Simulation summary

1. tetragonal Mg3Si2 (P4/mbm), silicon-site aluminum, 1 out of 16: r2SCAN+SOC mean density of states in a window of roughly ±0.4 eV centred on EF 0.252 states/eV per atom
2. monoclinic GaIrSr2O6 (C2/m): rMS-RPBEl mean density of states in a window of roughly ±0.4 eV centred on EF 0.382 states/eV per atom, spin polarisation near the Fermi level -48.99 %, maximum atom-resolved spin moment 1.070 Bohr magnetons
3. monoclinic Zn3Au2Cu16Pt3 (C2), two widely spaced dopants: DFT (PBEsol) mean density of states in a window of roughly ±0.4 eV centred on EF 0.342 states/eV per atom, pair association energy (negative favors association) -0.043 eV
4. L12 SnPt3, tin-site nickel, 1 out of 8: DFT (PBEsol) mean density of states in a window of roughly ±0.4 eV centred on EF 0.598 states/eV per atom, spin polarisation near the Fermi level -21.81 %, maximum atom-resolved spin moment 1.020 Bohr magnetons
5. triclinic WTa (P-1), neutral nitrogen interstitial, supercell of 32 atoms: r2SCAN meta-GGA mean density of states in a window of roughly ±0.4 eV centred on EF 0.575 states/eV per atom
6. tetragonal SnAlSc6 (P4/mmm): r2SCAN+SOC mean density of states in a window of roughly ±0.4 eV centred on EF 1.431 states/eV per atom
7. A15 Mo3Si (Pm-3n): SCAN mean density of states in a window of roughly ±0.4 eV centred on EF 0.455 states/eV per atom
8. monoclinic Pt3Hf2Se5Te5 (Cm): r2SCAN meta-GGA mean density of states in a window of roughly ±0.4 eV centred on EF 0.283 states/eV per atom
9. tetragonal TiScSi (P4/nmm): WC mean density of states in a window of roughly ±0.4 eV centred on EF 0.931 states/eV per atom
10. Co5Ni (P-62m), neutral Ni vacancy, 36-atom cell: r2SCAN meta-GGA mean density of states in a window of roughly ±0.4 eV centred on EF 0.807 states/eV per atom, spin polarisation near the Fermi level -66.88 %, total magnetization of the cell 54.72 Bohr magnetons, maximum atom-resolved spin moment 1.807 Bohr magnetons
11. tetragonal Cu4RhMg5 (P4/mmm), neutral vacant magnesium site (site 3 of 3), supercell of 40 atoms: r2SCAN meta-GGA mean density of states in a window of roughly ±0.4 eV centred on EF 0.316 states/eV per atom
12. tetragonal Ni15Fe4Mn (P4/mmm), iron-site copper (site 2 of 2), 12.5% Cu-doped: r2SCAN+rVV10 mean density of states in a window of roughly ±0.4 eV centred on EF 0.556 states/eV per atom, spin polarisation near the Fermi level -51.65 %, total magnetization of the cell 49.55 Bohr magnetons, maximum atom-resolved spin moment 3.630 Bohr magnetons
13. Zr5TaRu8Al2 (P2/m): r2SCAN meta-GGA mean density of states in a window of roughly ±0.4 eV centred on EF 0.248 states/eV per atom
14. BaAuO2 (C2/m): r2SCAN+D3(BJ)-ATM mean density of states in a window of roughly ±0.4 eV centred on EF 1.109 states/eV per atom
15. trigonal ZnMg7 (P3m1), neutral vacant magnesium site (site 3 of 3), supercell of 72 atoms: vdW-DF2 mean density of states in a window of roughly ±0.4 eV centred on EF 0.378 states/eV per atom
16. tetragonal Ga3CuIr4 (I4/mmm), neutral vacant copper site, supercell of 32 atoms: r2SCAN meta-GGA mean density of states in a window of roughly ±0.4 eV centred on EF 0.373 states/eV per atom
17. trigonal WCrCN (P3m1), nitrogen-site sulfur, 1 out of 9: HSE06 hybrid DFT mean density of states in a window of roughly ±0.4 eV centred on EF 0.375 states/eV per atom
18. monoclinic Fe9Nb2La (C2/m): DFT (PBEsol) mean density of states in a window of roughly ±0.4 eV centred on EF 1.168 states/eV per atom, spin polarisation near the Fermi level -16.91 %, maximum atom-resolved spin moment 2.143 Bohr magnetons
19. cubic AlSr3O (Pm-3m): DFT (PBEsol) mean density of states in a window of roughly ±0.4 eV centred on EF 0.687 states/eV per atom
20. MoFe4Pt (F-43m), Pb substituting for Mo, 1 in 4: BEEF-vdW (remark: doubtful) mean density of states in a window of roughly ±0.4 eV centred on EF 0.892 states/eV per atom, spin polarisation near the Fermi level -14.52 %, total magnetization of the cell 31.71 Bohr magnetons, maximum atom-resolved spin moment 2.171 Bohr magnetons
21. trigonal Co2BiF9 (P321), fluorine-site chlorine (next to 1 Co), 1 out of 27: optPBE-vdW (remark: not the ground state) mean density of states in a window of roughly ±0.4 eV centred on EF 0.611 states/eV per atom, spin polarisation near the Fermi level -52.61 %, total magnetization of the cell 22.9 Bohr magnetons, maximum atom-resolved spin moment 3.037 Bohr magnetons
22. Y8GeAs3Te3 (R-3m), neutral N interstitial, 30-atom cell: HSE06 hybrid DFT mean density of states in a window of roughly ±0.4 eV centred on EF 0.281 states/eV per atom
23. triclinic BiPd2O4 (P-1), palladium-site lead (site 3 of 4), 1 out of 8: DFT (PBEsol) mean density of states in a window of roughly ±0.4 eV centred on EF 0.207 states/eV per atom
24. Y3Mn3S8 (R-3m), neutral Y vacancy, 28-atom cell: DFT-LDA (remark: not the ground state) mean density of states in a window of roughly ±0.4 eV centred on EF 0.326 states/eV per atom, spin polarisation near the Fermi level 94.86 %, total magnetization of the cell 25 Bohr magnetons, maximum atom-resolved spin moment 4.354 Bohr magnetons